Simulation summary

CuSc3Zn (Cmcm) by DFT (r2SCAN) => mean atomic volume 19.2 Å³/atom
La2Ni9Sc (R-3m) by DFT (r2SCAN) => mean atomic volume 14.4 Å³/atom